Simulation summary

crystal & case & theory & remark & result \\
\hline
amorphous-like RuO2 layer on Ru(0001) with 3.8 surface OH per nm² (modelling Ru's native oxide) & reaction C2H3O2* + H2 → AcOH + H* at a full inhibitor layer of acetic acid (bound by AcOH + OH* → C2H3O2* + H2O; 3.8 per nm²), slab cell with a surface area of 1.57 nm² & rev-vdW-DF2//r²SCAN+rVV10 & r2SCAN+rVV10 missed its lab check on layers' densities and losses; its electronic state is in doubt; one patch of a glass that a learned potential made & activation barrier relative to the adsorbed state 0.79 eV; transition-state energy relative to the separated reactants 0.67 eV; reaction energy with the products still adsorbed, referenced to the separated reactants 0.66 eV; reaction energy between isolated reactants and isolated products 1.16 eV; desorption energy E_des of the gas-phase product 0.50 eV \\
bare W(110) & SiH3(NSi2H6) adsorbed on a full inhibitor layer of butanethiol (bound by BuSH → C4H9S* + ½ H2; 6.1 per nm²), 1.48 nm² cell & r²SCAN+rVV10 & - & q_Bader of the adsorbed molecule 0.01 e \\
OH-terminated amorphous SiO2 (4.1 OH nm⁻²) & reaction O-H* + HfCl4 → O-HfCl3* + HCl at a full inhibitor layer of (dimethylamino)dimethyl(octyl)silane (bound by SiMe2(nOct)(NMe2) + H* → SiC10H23* + C2H7N; 2.8 per nm²), slab cell with a surface area of 1.45 nm² & r²SCAN+rVV10 & one patch of a glass that a learned potential made; the slab has a lower form & Bader atomic charge of the O atom taking part in the reaction, at the transition state -1.50 e; Bader atomic charge of the H atom taking part in the reaction, at the transition state 0.45 e; Bader atomic charge of the Hf atom taking part in the reaction, at the transition state 2.54 e; Bader atomic charge of the Cl atom taking part in the reaction, at the transition state -0.45 e \\
Ru (0001), bare & tricarbonyl(trimethylenemethane)ruthenium adsorbed on a full inhibitor layer of benzoic acid (bound by PhCOOH → C7H5O2* + ½ H2; 1.9 per nm²), less one molecule per cell,, supercell area 1.57 nm², p_gas = 10 Pa & transition-state theory on r²SCAN+rVV10 & not checked against measurements; with estimated vibrations & log10 θ_mol,eq (fractional, non-reactive) at 250 °C 0.0 \\
pristine C54-TiSi2(001) & reaction Ru(acac)3 → C15H20O6Ru* + H* (by C-H scission; Ru(acac)3 = tris(acetylacetonato)ruthenium), slab cell with a surface area of 1.57 nm² & RPBE//r²SCAN+rVV10 & not checked against measurements; other bonds change too; the slab has a lower form & reaction energy with the products still adsorbed, referenced to the separated reactants -1.80 eV \\
amorphous Si3N4 with 4.3×10¹⁴ cm⁻² NH2 and 4.3×10¹⁴ cm⁻² NH & reaction [C2H4S2]H* + Ru(EtCp)2 → [C2H4S2]Ru(EtCp)* + EtCpH (Ru(EtCp)2 = bis(ethylcyclopentadienyl)ruthenium) at a full inhibitor layer of 1,2-ethanedithiol (bound by ethanedithiol + NH2* → C2H5S2* + NH3; 3.4 per nm²), supercell area 1.16 nm², p_gas = 10 Pa & transition-state theory on rev-vdW-DF2//r²SCAN+rVV10 & not checked against measurements; crowded by its periodic images; its edge-sharing tetrahedra may be unusually reactive; one patch of a glass that a learned potential made; the reference layer relaxed to a lower form; the slab has a lower form; with estimated vibrations & Arrhenius activation energy referenced to the adsorbed state at 250 °C 1.54 eV; log10 of the rate constant from the adsorbed state in s⁻¹ at 250 °C -1.2 \\
HfO2 (amorphous, bare surface) & reaction O-[C3H9Si]* + Hf(NMe2)4 → O-Hf(NMe2)3* + [C3H9Si]NMe2 (Hf(NMe2)4 = tetrakis(dimethylamido)hafnium) at a full inhibitor layer of (dimethylamino)trimethylsilane (bound by SiMe3(NMe2) → SiC3H9* + C2H6N*; 0.8 per nm²), slab cell with a surface area of 1.19 nm² & optB88-vdW//r²SCAN+rVV10 & not checked against measurements; one patch of a glass that a learned potential made & transition-state energy relative to the separated reactants -0.69 eV; activation barrier relative to the adsorbed state 1.25 eV; reaction energy with the products still adsorbed, referenced to the separated reactants -2.11 eV; reaction energy between isolated reactants and isolated products -1.07 eV \\
clean NiAl (110) facet & reaction MoCl5 → MoCl4* + Cl* at a full inhibitor layer of butanethiol (bound by BuSH → C4H9S* + ½ H2; 6.5 per nm²), less one molecule per cell,, slab cell with a surface area of 0.92 nm² & rev-vdW-DF2//r²SCAN+rVV10 & not checked against measurements; the inhibitors move aside, over an unknown barrier; the reference layer relaxed to a lower form & reaction energy with the products still adsorbed, referenced to the separated reactants -0.47 eV \\
bare TiN(100) & MoCl5 adsorbed on a full inhibitor layer of 1,3-diisopropylimidazol-2-ylidene (bound by IiPr → C9H15N2* + ½ H2; 1.7 per nm²), 1.78 nm² cell & rev-vdW-DF2//r²SCAN+rVV10 & not checked against measurements; its electronic state is in doubt & molecular adsorption energy (negative if bound) -3.32 eV \\
Si0.5Ge0.5(100) carrying OH on the Si and H on the Ge of each dimer, alternately on either side of the row & HfCl4 adsorbed, slab cell with a surface area of 1.22 nm² & HSE06-D3(BJ)//r²SCAN+rVV10 & not checked against measurements; one random arrangement of the alloy & molecular adsorption energy (negative if bound) -1.36 eV \\
w-CoO(0001) with a bridging OH density of 5.7 × 10¹⁴ cm⁻² (Co native oxide model) & reaction O-H* + Ru(tmm)(CO)3 → O-Ru(CO)3(tmm·H)* (Ru(tmm)(CO)3 = tricarbonyl(trimethylenemethane)ruthenium) at a full inhibitor layer of 3-hexyne (bound by hexyne + H* → C6H11*; 2.8 per nm²), less one molecule per cell,, supercell area 1.40 nm², p_gas = 10 Pa & transition-state theory on rev-vdW-DF2//r²SCAN+rVV10 & not checked against measurements; this method nearly closes the oxide's gap; with estimated vibrations & log10 of the rate constant from the adsorbed state in s⁻¹ at 250 °C 1.0 \\
bare TaN(100) (cubic, distorted) & butanal adsorbed, slab cell with a surface area of 1.54 nm² & transition-state theory on r²SCAN+rVV10 & not checked against measurements; a bond of the adsorbed molecule is much longer than in the gas; its electronic state is in doubt; the ideal slab's distortion is peculiar to this cell & Arrhenius parameter Ea of molecular desorption at 250 °C 2.82 eV; lg(A/s⁻¹) for desorption of the undissociated molecule, T = 250 °C 19.4; log10 of the rate coefficient for molecular desorption in s⁻¹ at 150 °C -14.2; log10 of the rate coefficient for molecular desorption in s⁻¹ at 250 °C -7.7; log10 of the rate coefficient for molecular desorption in s⁻¹ at 350 °C -3.4; log10 of the rate coefficient for molecular desorption in s⁻¹ at 450 °C -0.3 \\